DFT results

Within r2SCAN+D3(BJ), C10H24P2O4 (C2/m) (-2% uniaxial strain along [001]) is found to have a me* of 2.13 m0.

trigonal Se (+4.5% uniaxial strain along [11-20], other dimensions held) was studied in MS2, where its me* equals 0.27 m0.

Within HSE06, ordered Cs0.5Rb0.5MgSb0.75As0.25 (I4mm) is found to have a me* of 0.22 m0.

Mg5SnS4Te2 (P3m1) was studied in TASK, where its me* equals 1.08 m0.

CaSrO4 (C2/m) (at 12 GPa) was studied in rSCAN, where its me* equals 0.62 m0.

C6H9TlF3NO (P2_1/c) was studied in vdW-DF-C09 (remark: doubtful), where its me* equals 3.27 m0.

Within AM05, potassium cadmium tin iodide (K2CdSnI6) (R3) is found to have a me* of 0.36 m0.

magnesium cadmium zinc telluride (MgCd2Zn4Te7) (R3m) (at 2 GPa) was studied in r2SCAN, where its me* equals 0.12 m0.

lanthanum yttrium oxide (LaYO3) (P-6m2) was studied in HSE06, where its me* equals 0.52 m0.

3R-AgGaO2 (+1.6% uniaxial strain along [0001]) was studied in HSE06, where its me* equals 0.34 m0.

ordered GaSe0.75S0.25 (Cm) was studied in r2SCAN+D3(BJ) (remark: doubtful), where its me* equals 0.39 m0.

Within PBEsol, SrCuSeF (P4/nmm) (on the lattice of SrCuSF) is found to have a me* of 0.27 m0.

calcium titanium niobium oxide (CaTiNb2O8) (I-4m2) was studied in PBEsol, where its me* equals 1.08 m0.

Within rVV10, C6N6Te3 (P2_1/m) is found to have a me* of 0.59 m0.

CsZnP (P-6m2) (-1.6% uniaxial strain along [1-100]) was studied in PBEsol+D3(BJ), where its me* equals 0.34 m0.

Within rVV10, C12H12N2Te2 (P-1) (at 6 GPa) is found to have a me* of 0.64 m0.

Within AM05, calcium palladium oxide (CaPdO3) (P6_3mc) (remark: doubtful) is found to have a me* of 3.68 m0.

Within rVV10, La2SeO5 (Aem2) is found to have a me* of 2.50 m0.

Within r2SCAN+D3(BJ), H6SeSBr2 (R3m) (-1% biaxial strain in the (0001) plane) (remark: doubtful: it relaxed to a cell whose proportions differ from the given one's by over 8%) is found to have a me* of 0.56 m0.

Within PBEsol, cesium lithium yttrium iodide (Cs2LiYI6) (Fm-3m) (-1% uniaxial strain along [110]) is found to have a me* of 0.81 m0.

lithium silver lutetium selenide (Li3AgLu4Se8) (P-3m1) was studied in optPBE-vdW (remark: doubtful), where its me* equals 0.53 m0.

Within LDA, C6H8B2Te4 (P-1) (at 0.5 GPa) is found to have a me* of 1.45 m0.

Rb2MoOCl5 (I4mm) (on the lattice of K2MoOCl5) was studied in PBEsol (remark: doubtful), where its me* equals 1.58 m0.

Within r2SCAN, ZnSb2O6 (C2/m) (at 15 GPa) is found to have a me* of 0.27 m0.